First-principles data

crystal, symmetry, system, functional, remark, result, measured
Mo, -, "(001) surface plane, 7.8 Å thick layer", DFT-LDA, doubtful: it includes the strain energy of another functional's geometry, E_surf 3.95 J/m2, "Mo (bcc, Im-3m): mean surface energy = 2.2 J/m²"
SnZrHfSe5S, -, ultrathin sheet, optB88-vdW, -, mixing enthalpy ΔH_mix with respect to HfZrSnSe6 and HfZrSnS6 in the same 2D structure -5.948 meV per atom, -
Ti2ZrN3, P-3m1, "(10-10) surface plane, 10.7 Å thick layer", DFT (PBE), -, avg. NN distance rNN 2.060 Å; film thickness (nucleus to nucleus) 9.492 Å; shortest nearest-neighbor distance 1.951 Å, -
MoWC, P21212, "(010) surface plane, 7.8 Å thick layer", vdW-DF-cx, -, workfunction 3.48 eV, -
Sn3PbO4, Pmm2, "ultrathin sheet, 2-layer stack", DFT-LDA, -, calculated bandgap energy 1.00 eV, -
anatase-type ZrO2, -, "(001) surface plane, 13.3 Å thick layer", DFT (PBEsol), -, electron affinity (EA) 2.86 eV, ZrO2 (phase not stated): electron affinity = 2.4 eV
Ga3Al3In2N2As6, C2, -, DFT (PBE), -, density 4.853 g cm⁻³; avg. NN distance rNN 2.233 Å; length of lattice vector a 7.913 Å; b-axis length 11.04 Å; c-axis lattice parameter 7.816 Å; conventional unit cell angle β 90.00 degrees, -
ordered Ta0.5Nb0.5Ga3, P4/mmm, "substitutional cadmium on the gallium site (next to 8 Ga and 4 Ta), site fraction 1/24", DFT (r2SCAN), -, length of lattice vector a 3.810 Å; c-axis lattice parameter 8.708 Å; mean distance between the dopant and its 12 nearest neighbours 2.854 Å; atomic volume change ΔΩ/Ω0 1.281 %, -